anatase TiO2 supercell of 8 formula units with 1 Ba and 2 Ta substituting for Ti, lowest-energy configuration in the search, zero-stress geometry, symmetry P2, a ≤ b along the parent anatase axes, single-domain crystal at constant strain, 0 K / DFT (PBEsol) (remark: the same calculation in r2SCAN+rVV10 missed its lab check) / lowest eigenvalue of ε(0) 20.5 / middle principal value of the diagonalised static permittivity tensor 33.0 / static dielectric constant κ along the highest-permittivity principal axis 47.1
gas-phase reaction YCp3(AsH3) → YCp3 + AsH3 / PBE0-D3(BJ) / r(Y-As), leaving ligand, reactant geometry 2.972 Å / sum of Wiberg-Mayer bond orders to the leaving ligand 0.41 / relaxed force constant of the breaking bond 43 N/m / Q_Bader(L), L = leaving ligand, reactant geometry 0.03 e / electronic dissociation energy to unrelaxed fragments 60 kJ/mol
H⁻ + ZrCl2⁺ ion-pair channel of gas-phase ZrHCl2 under electron impact / r²SCAN-D4//ωB97X-D3(BJ) (remark: not checked against measurements) / Eth (thermochemical, 0 K) 9.52 eV
Li7Sn2 (space group Cmmm), r2SCAN-optimized geometry with lattice parameters c < a < b / r²SCAN with spin–orbit coupling + Boltzmann transport with a constant relaxation time (remark: the same calculation in r2SCAN missed its lab check on Hall coefficients for a constant mean free path; a component's sign depends on the scattering that is assumed; so anisotropic that a polycrystal's value can lie far from the mean) / ordinary RH (B ∥ a, B → 0, 295 K) -4.83 ×10⁻¹⁰ m³/C / initial slope dρ_H/dB of the ordinary Hall resistivity for B ∥ b at 295 K (negative if electron-like) 0.086 ×10⁻¹⁰ m³/C / normal Hall coefficient at 295 K in a weak magnetic field parallel to c (negative for n-type conduction) -18.9 ×10⁻¹⁰ m³/C / ordinary Hall coefficient R0 in the weak-field limit at 295 K, averaged over directions (negative for electron-like carriers) -7.89 ×10⁻¹⁰ m³/C
ZrO2:La (Pca2₁, La on 6.25% of cation sites, 1.56% of O sites vacant for charge balance), dopants filling adjacent (010) cation planes in turn, fully relaxed Zr30La2O63 supercell / r²SCAN+rVV10 / average low-frequency dielectric constant at constant strain 27.0 / εa at fixed strain (static, long axis) 22.6 / κ along b (static, fixed strain) 28.1 / low-frequency dielectric constant along [001], the polar axis, at constant strain 30.3
CHC(C)O* + O* -> CC(C)O* + OH* on Mo (111) / harmonic transition-state theory on optB88-vdW//rev-vdW-DF2 (remark: the same calculation in rev-vdW-DF2 missed its lab check on barriers) / common logarithm of the rate constant of the forward reaction in s⁻¹ per site, at 200 °C and unit coverages -5.2 / common logarithm of the rate constant of the forward reaction in s⁻¹ per site, at 300 °C and unit coverages -1.9 / common logarithm of the rate constant of the forward reaction in s⁻¹ per site, at 400 °C and unit coverages 0.3 / 300 °C reverse rate constant per site at unit coverages, log10(k/s⁻¹) 6.5
amorphous multicomponent oxide with In, Ga and Zn cations in a mole ratio of 3:2:1, O atom (of those within 4 Å) whose 1s level changes most at an O vacancy holding one H (charge -1; with two electrons trapped on metals) / LAK ΔSCF on r²SCAN geometries (remark: not checked against measurements; a learned potential made the glass; without the cell's charged background, about 0.2 eV higher per unit of positive charge; most sites may ionize in a larger cell; some sites include a lasting rearrangement of the glass; most sites are probably less stable than at charge +1) / O 1s core-level shift (CLS) averaged over 6 sites and referenced to the mean O binding energy in the defect-free film -0.46 eV / lowest O 1s core-level shift among 6 sites, relative to the mean O 1s binding energy of the defect-free film -0.79 eV / O 1s chemical shift with respect to the average O 1s binding energy in the defect-free film, highest of 6 sites 0.15 eV
the gas-phase reaction Al(CH2CHCH2)I2 → AlI + CH2CHCH2I / ωB97M(2)//PBE0-D3(BJ) (remark: the same calculation in ωB97M-V missed its lab check on main-group barriers; the saddle lies below the separated products; a bond opens before this saddle, over an unknown barrier) / enthalpy barrier at 298 K for one step 244.1 kJ/mol
RuAl (space group Pm-3m), Sb(Al) defect / RPBE (remark: not checked against measurements) / ΔEf relative to the most stable Sb site (Ru-rich limit set by E_f = 0 for a native defect) 0.00 eV / ΔEf relative to the most stable Sb site (Al-rich limit set by E_f = 0 for a native defect) 0.00 eV / relative formation energy of Sb (most stable site = 0) at chemical potentials midway between the two limits 0.00 eV
Ir (space group Fm-3m), Cl(i) defect, energetically preferred site, Cl with 4 neighboring Ir / r2SCAN meta-GGA (remark: rough, from a coarse k-mesh) / relaxation volume 23.0 Å3
w-Al0.67Sc0.33N with mutually compensating cation and nitrogen vacancies (2.08% and 2.08% of the respective sublattices), zero stress, one Al31Sc16N47 SQS supercell, coherent switching path through the planar layered-hexagonal structure / HSE06 on r²SCAN+rVV10 geometries (remark: not checked against measurements) / polarisation switching barrier 55.3 meV per formula unit
quartz (SiO2) (space group P3221), (S(O) + v(Si)) complex, net charge +2 e / r2SCAN meta-GGA (remark: such values missed their lab check; an unsure alignment) / O 1s binding energy shift relative to defect-free bulk in the initial-state approximation (single atom 4.7 Å from the defect centre) 1.58 eV / O 1s binding energy shift relative to defect-free bulk in the initial-state approximation (single atom 5.5 Å from the defect centre) 1.64 eV / Si 2p ΔBE (initial state, defective minus perfect crystal, 2-atom average at 5.7 Å from the defect center) 2.12 eV